Computed values

With r²SCAN, we obtain for the (10-10) facet of Hf5ZnSb3 (P63/mcm, #193) an E_vac − EF of 4.20 eV.
With r²SCAN, we obtain for the (10-11) surface of alpha-Zr (P63/mmc) an E_vac − EF of 3.80 eV. As measured, Zr (P63/mmc) has a work function of 4.12 eV (thermionic emission).
Calculations on the (102) surface of Pd4SiSb (Pnma) with r²SCAN yield an E_vac − EF of 4.56 eV.
Calculations on the (1 0 3) facet of ZrNi2B2 (I4/mmm, #139) (ISPIN = 1) with r²SCAN yield an E_vac − EF of 4.17 eV.
With r²SCAN, we obtain for the (2 1 0) facet of TiTaN2 (P4/mmm, #123) an E_vac − EF of 3.05 eV.
Calculations on the (0001) facet of Hf5NiSn3 (P63/mcm, #193) (ISPIN = 1) with r²SCAN yield an E_vac − EF of 3.50 eV.
With r²SCAN, we obtain for the (0 1 0) facet of Sc6Cu2O (P21/c, #14) an E_vac − EF of 2.73 eV.
With r²SCAN+rVV10, we obtain for the (1 1 0) facet of Y3AlC (Pm-3m, #221) an E_vac − EF of 2.40 eV.
With r²SCAN, we obtain for the (0 1 0) facet of TiCoB3 (Cmcm, #63) (ISPIN = 1) an E_vac − EF of 5.01 eV.
Calculations on the (1 0 0) facet of Co4Pt (I4/m, #87) with r²SCAN yield an E_vac − EF of 4.37 eV.
With r²SCAN, we obtain for the (1 0 1) facet of AgPd2PtS4 (P42/m, #84) an E_vac − EF of 5.39 eV.
With r²SCAN, we obtain for the (1 1 2) facet of Fe3Co4Ge (P4/mmm, #123) an E_vac − EF of 4.80 eV.